{"formula": "Si4Ta3Ti3", "sg": "C2, no. 5", "case": "neutral titanium vacancy (site 1 of 2), supercell of 30 atoms", "xc": "DFT (r2SCAN)", "mean outward shift of the defect site's first shell of neighbours [Å]": -0.132, "largest shift of a host atom [Å]": 0.214}
{"formula": "InMg2Nb", "sg": "P4/mmm, no. 123", "case": "neutral magnesium antisite on the indium site, supercell of 32 atoms", "xc": "DFT (r2SCAN)", "mean outward shift of the defect site's first shell of neighbours [Å]": -0.003, "largest shift of a host atom [Å]": 0.025}
{"formula": "AgAu6Mg", "sg": "P-6m2, no. 187", "case": "neutral gold vacancy (site 2 of 2), supercell of 24 atoms", "xc": "DFT (r2SCAN)", "mean outward shift of the defect site's first shell of neighbours [Å]": -0.049, "largest shift of a host atom [Å]": 0.102}
{"formula": "Ru2RhCo3Al6", "sg": "Pm", "case": "neutral Co vacancy (site 1 of 3), 36-atom cell", "xc": "DFT (r2SCAN)", "mean outward shift of the defect site's first shell of neighbours [Å]": -0.001, "largest shift of a host atom [Å]": 0.041}
{"formula": "Ga6InP7", "sg": "R3, no. 146", "case": "neutral gallium vacancy (site 2 of 2), supercell of 28 atoms", "xc": "DFT (r2SCAN)", "mean outward shift of the defect site's first shell of neighbours [Å]": -0.044, "largest shift of a host atom [Å]": 0.179}
{"formula": "BiTi6Zn", "sg": "P-6m2, no. 187", "case": "neutral titanium vacancy (site 2 of 2), supercell of 24 atoms", "xc": "DFT (r2SCAN)", "mean outward shift of the defect site's first shell of neighbours [Å]": -0.014, "largest shift of a host atom [Å]": 0.077}
{"formula": "ZrNb2N3", "sg": "P-6m2", "case": "neutral Nb-on-Zr antisite, 48-atom cell", "xc": "DFT (r2SCAN)", "mean outward shift of the defect site's first shell of neighbours [Å]": -0.028, "largest shift of a host atom [Å]": 0.029}
{"formula": "Ca2Rh3Zn", "sg": "R-3m, no. 166", "case": "neutral zinc vacancy, supercell of 24 atoms", "xc": "DFT (r2SCAN)", "mean outward shift of the defect site's first shell of neighbours [Å]": 0.033, "largest shift of a host atom [Å]": 0.078}
{"formula": "As3Rh6SbSr", "sg": "P-6m2, no. 187", "case": "neutral rhodium vacancy (11-fold site), supercell of 33 atoms", "xc": "DFT (r2SCAN)", "mean outward shift of the defect site's first shell of neighbours [Å]": -0.026, "largest shift of a host atom [Å]": 0.257}
{"formula": "Ir2PtRh", "sg": "P4/mmm, no. 123", "case": "neutral platinum antisite on the rhodium site, supercell of 32 atoms", "xc": "DFT (r2SCAN)", "mean outward shift of the defect site's first shell of neighbours [Å]": 0.017, "largest shift of a host atom [Å]": 0.022}
{"formula": "CaLa5S8", "sg": "I-4, no. 82", "case": "neutral sulfur vacancy (site 1 of 2), supercell of 28 atoms", "xc": "DFT (r2SCAN)", "mean outward shift of the defect site's first shell of neighbours [Å]": -0.005, "largest shift of a host atom [Å]": 0.155}
{"formula": "C6HfTa5", "sg": "P4/mmm, no. 123", "case": "neutral hafnium antisite on the tantalum site (site 2 of 3), supercell of 48 atoms", "xc": "DFT (r2SCAN)", "mean outward shift of the defect site's first shell of neighbours [Å]": 0.025, "largest shift of a host atom [Å]": 0.031}
{"formula": "CrTa3", "sg": "P4/mmm, no. 123", "case": "neutral tantalum antisite on the chromium site, supercell of 32 atoms", "xc": "DFT (r2SCAN)", "mean outward shift of the defect site's first shell of neighbours [Å]": 0.071, "largest shift of a host atom [Å]": 0.072}
{"formula": "As2Pd8Pt", "sg": "P-1, no. 2", "case": "neutral palladium vacancy (next to 3 As, 8 Pd and 2 Pt), supercell of 33 atoms", "xc": "DFT (r2SCAN)", "mean outward shift of the defect site's first shell of neighbours [Å]": -0.014, "largest shift of a host atom [Å]": 0.102}
{"formula": "Al2C3Hf2Ti3", "sg": "R3m, no. 160", "case": "neutral titanium vacancy (site 1 of 3), supercell of 40 atoms", "xc": "DFT (r2SCAN)", "mean outward shift of the defect site's first shell of neighbours [Å]": 0.078, "largest shift of a host atom [Å]": 0.078}
{"formula": "Ti2S3 (titanium(III) sulfide)", "sg": "P-31c, no. 163", "case": "neutral titanium vacancy (site 3 of 3), supercell of 40 atoms", "xc": "DFT (r2SCAN)", "mean outward shift of the defect site's first shell of neighbours [Å]": 0.011, "largest shift of a host atom [Å]": 0.203}
{"formula": "Ga5Ti5Zn2", "sg": "C2/m, no. 12", "case": "neutral zinc vacancy, supercell of 36 atoms", "xc": "DFT (r2SCAN)", "mean outward shift of the defect site's first shell of neighbours [Å]": -0.046, "largest shift of a host atom [Å]": 0.205}
{"formula": "At6Rb2Te", "sg": "I4/m, no. 87", "case": "neutral tellurium antisite on the astatine site (5-fold site), supercell of 36 atoms", "xc": "DFT (r2SCAN)", "mean outward shift of the defect site's first shell of neighbours [Å]": -0.218, "largest shift of a host atom [Å]": 0.218}
{"formula": "Ga6N5Sb", "sg": "Pm, no. 6", "case": "neutral gallium vacancy (site 4 of 6), supercell of 24 atoms", "xc": "DFT (r2SCAN)", "mean outward shift of the defect site's first shell of neighbours [Å]": 0.220, "largest shift of a host atom [Å]": 0.295}
{"formula": "MgO4SnZn2", "sg": "Pmm2, no. 25", "case": "neutral oxygen vacancy (next to 2 Sn and 2 Zn), supercell of 32 atoms", "xc": "r2SCAN+D3(BJ)", "mean outward shift of the defect site's first shell of neighbours [Å]": -0.043, "largest shift of a host atom [Å]": 0.089}
{"formula": "Hf3N8Zr5", "sg": "P-1, no. 2", "case": "neutral nitrogen vacancy (site 2 of 4), supercell of 32 atoms", "xc": "DFT (r2SCAN)", "mean outward shift of the defect site's first shell of neighbours [Å]": 0.035, "largest shift of a host atom [Å]": 0.039}
{"formula": "As5Ga6Sb", "sg": "P31m, no. 157", "case": "neutral arsenic vacancy (site 1 of 2), supercell of 36 atoms", "xc": "DFT (r2SCAN)", "mean outward shift of the defect site's first shell of neighbours [Å]": -0.198, "largest shift of a host atom [Å]": 0.440}
{"formula": "B3Ca4O10Sm", "sg": "Cm, no. 8", "case": "neutral boron vacancy (site 1 of 2), supercell of 36 atoms", "xc": "DFT-PBEsol", "mean outward shift of the defect site's first shell of neighbours [Å]": -0.090, "largest shift of a host atom [Å]": 0.581}
{"formula": "MnFe2Ni", "sg": "I4/mmm", "case": "neutral Ni vacancy, 36-atom cell", "xc": "DFT-PBEsol", "remark": "doubtful", "mean outward shift of the defect site's first shell of neighbours [Å]": -0.080, "largest shift of a host atom [Å]": 0.223}
{"formula": "TaW3Mo2N6", "sg": "Cm", "case": "neutral Mo vacancy (site 1 of 2), 36-atom cell", "xc": "DFT (r2SCAN)", "mean outward shift of the defect site's first shell of neighbours [Å]": 0.043, "largest shift of a host atom [Å]": 0.122}
{"formula": "Al6Ga2Ru", "sg": "P31m, no. 157", "case": "neutral gallium antisite on the aluminum site (13-fold site), supercell of 27 atoms", "xc": "DFT (r2SCAN)", "mean outward shift of the defect site's first shell of neighbours [Å]": 0.015, "largest shift of a host atom [Å]": 0.071}
{"formula": "Si2GeN4", "sg": "P21/m", "case": "neutral N vacancy (site 2 of 4), 28-atom cell", "xc": "DFT (r2SCAN)", "mean outward shift of the defect site's first shell of neighbours [Å]": -0.068, "largest shift of a host atom [Å]": 0.144}
{"formula": "Cu4In2ScTi", "sg": "P4/mmm, no. 123", "case": "neutral scandium vacancy, supercell of 32 atoms", "xc": "DFT (r2SCAN)", "mean outward shift of the defect site's first shell of neighbours [Å]": -0.035, "largest shift of a host atom [Å]": 0.044}
{"formula": "C2Hf3N2Ti", "sg": "P4/mmm, no. 123", "case": "neutral carbon antisite on the nitrogen site, supercell of 32 atoms", "xc": "DFT (r2SCAN)", "mean outward shift of the defect site's first shell of neighbours [Å]": -0.026, "largest shift of a host atom [Å]": 0.099}
{"formula": "Al2In5Sb7", "sg": "P1, no. 1", "case": "neutral antimony vacancy (site 5 of 7), supercell of 42 atoms", "xc": "DFT (r2SCAN)", "mean outward shift of the defect site's first shell of neighbours [Å]": -0.478, "largest shift of a host atom [Å]": 0.581}
{"formula": "SSe7Ta2W2", "sg": "P3m1, no. 156", "case": "neutral tungsten vacancy (next to 6 Se), supercell of 48 atoms", "xc": "r2SCAN+D3(BJ)", "mean outward shift of the defect site's first shell of neighbours [Å]": 0.026, "largest shift of a host atom [Å]": 0.100}
{"formula": "GeO4Si", "sg": "P-421m, no. 113", "case": "neutral silicon vacancy, supercell of 24 atoms", "xc": "DFT (r2SCAN)", "mean outward shift of the defect site's first shell of neighbours [Å]": 0.112, "largest shift of a host atom [Å]": 0.135}